DFT results

crystal & symmetry & system & method & remark & Fermi-contact hyperfine coupling a for silicon-29 [MHz] & anisotropic ²⁹Si hyperfine constant b (A∥ = a + 2b) [MHz] \\
\hline
diamond cubic Si & Fd-3m & Se on Si's site next to a vacancy of Si, charge +1, spin 1/2, about Cs symmetry, nucleus: Si with 3 Si at 2.36 to 2.48 Å, 3.68 Å from the atom with the most spin, mean of 2 alike & r2SCAN on HSE06 geometries & the isotropic part lacks core polarization & -43.1 & -2.37 \\